Calculated properties

Ba4SrFe5O15 (P4/mmm) / r2SCAN+U / field gradient Vzz (Sr) -0.42 ×10²¹ V/m² / field gradient's asymmetry (Sr) 0.00 / quadrupole coupling size (Sr) 3.09 MHz / highest NQR line (Sr) 0.515 MHz
TlPHS₃ (C2/m, #12) / DFT (r2SCAN) / electron mass (along b) 0.31 m_e / electron mass (along a) 0.37 m_e / electron mass (normal to the ab plane) 1.9 m_e